{"formula": "(100) monoclinic AuSbTe surface", "sg": "No. 12", "xc": "the study of adsorption in HSE06+D4 (starting from r2SCAN+rVV10's structures)", "adsorption energy of H by HSE06+D4 [eV]": 0.34, "adsorption energy of Cl by HSE06+D4 [eV]": -0.65, "adsorption energy of H less that of Cl by HSE06+D4 [eV]": 0.98}
{"formula": "MgZn7O8", "sg": "P3m1", "case": "(10-10) surface", "xc": "the study of adsorption in HSE06+D4 (starting from r2SCAN's structures)", "adsorption energy of H by HSE06+D4 [eV]": 0.28}
{"formula": "(0001) rhombohedral AgSbP2Te6 surface", "sg": "No. 148", "xc": "the study of adsorption in HSE06+D4 (starting from r2SCAN+rVV10's structures)", "remark": "at this coverage", "adsorption energy of H by HSE06+D4 [eV]": 0.69}
{"formula": "cubic Er2MgSe4 (erbium magnesium selenide)", "sg": "No. 227", "case": "(310)-oriented surface", "xc": "the study of adsorption in HSE06+D4 (starting from r2SCAN+rVV10's structures)", "remark": "at this coverage", "adsorption energy of H by HSE06+D4 [eV]": 1.28}
{"formula": "KAuTe", "sg": "P63/mmc", "case": "(11-24) surface", "xc": "the study of adsorption in HSE06+D4 (starting from r2SCAN's structures)", "remark": "at this coverage", "adsorption energy of H by HSE06+D4 [eV]": 0.65}
{"formula": "rock-salt BaO", "sg": "Fm-3m", "case": "(100) surface", "xc": "the study of adsorption in HSE06+D4 (starting from r2SCAN's structures)", "adsorption energy of H by HSE06+D4 [eV]": 0.30}
{"formula": "(010) orthorhombic CuPtAsS2 surface", "sg": "No. 36", "xc": "the study of adsorption in HSE06+D4 (starting from r2SCAN's structures)", "remark": "at this coverage", "adsorption energy of H by HSE06+D4 [eV]": 0.56, "adsorption energy of H less that of S by HSE06+D4 [eV]": -0.06}
{"formula": "monoclinic NbAs2 (niobium diarsenide)", "sg": "No. 12", "case": "(20-1)-oriented surface", "xc": "the study of adsorption in HSE06+D4 (starting from r2SCAN's structures)", "adsorption energy of H by HSE06+D4 [eV]": -0.25, "adsorption energy of S by HSE06+D4 [eV]": -0.86, "adsorption energy of H less that of S by HSE06+D4 [eV]": 0.61}
{"formula": "(110) defect chalcopyrite zinc aluminum telluride surface", "xc": "the study of adsorption in HSE06+D4 (starting from r2SCAN+rVV10's structures)", "remark": "at this coverage", "adsorption energy of H by HSE06+D4 [eV]": 0.71}
{"formula": "(001) orthorhombic intermetallic YAu3Ga surface", "sg": "No. 62", "xc": "the study of adsorption in HSE06+D4 (starting from r2SCAN's structures)", "adsorption energy of H by HSE06+D4 [eV]": -0.22, "adsorption energy of CO by HSE06+D4 [eV]": -0.86, "adsorption energy of H less that of CO by HSE06+D4 [eV]": 0.64}
{"formula": "Hf2Ta2Al3", "sg": "P6/mmm", "case": "(10-10) surface", "xc": "the study of adsorption in HSE06+D4 (starting from r2SCAN's structures)", "adsorption energy of H by HSE06+D4 [eV]": -1.33}
{"formula": "(001) tetragonal intermetallic TiMo7 surface", "sg": "No. 123", "xc": "the study of adsorption in HSE06+D4 (starting from r2SCAN's structures)", "remark": "on one of two sides that nearly tie", "adsorption energy of H by HSE06+D4 [eV]": -1.117}
{"formula": "(201) tetragonal intermetallic Tm2Cu2Hg surface", "sg": "No. 127", "xc": "the study of adsorption in HSE06+D4 (starting from r2SCAN's structures)", "adsorption energy of H by HSE06+D4 [eV]": -0.91, "adsorption energy of N by HSE06+D4 [eV]": -1.88, "adsorption energy of H less that of N by HSE06+D4 [eV]": 0.97}
{"formula": "trigonal MgCd7O8 (magnesium cadmium oxide)", "sg": "No. 156", "case": "(10-10)-oriented surface", "xc": "the study of adsorption in HSE06+D4 (starting from r2SCAN's structures)", "adsorption energy of H by HSE06+D4 [eV]": -0.93}
{"formula": "(11-21) hexagonal intermetallic SmMgAu surface", "sg": "No. 189", "xc": "the study of adsorption in HSE06+D4 (starting from r2SCAN's structures)", "adsorption energy of H by HSE06+D4 [eV]": -1.07}
{"formula": "(10-10) γ-molybdenum monocarbide surface", "sg": "No. 187", "xc": "the study of adsorption in HSE06+D4 (starting from r2SCAN's structures)", "adsorption energy of H by HSE06+D4 [eV]": -1.65, "adsorption energy of Cl by HSE06+D4 [eV]": -2.70, "adsorption energy of H less that of Cl by HSE06+D4 [eV]": 1.04}